Computed values

With r2SCAN meta-GGA, we obtain for the Σ5 (310)[001] symmetric tilt coincidence-site-lattice boundary in CsCl-type NiAl with Co occupying the Al site (area per solute atom of 0.78 nm²) (remark: not checked against measurements) an energy change on moving the solute from a substitutional site in bulk NiAl to the most stable segregation site of -0.36 eV.